[MACE-MPA-0 (machine-learned potential)] triclinic Li2IrI3Br3 in #1 (remark: doubtful: it includes the strain energy of another functional's geometry): energy of mixing from Li2IrBr6 and Li2IrI6 in the P-31m structure = -0.89 meV/atom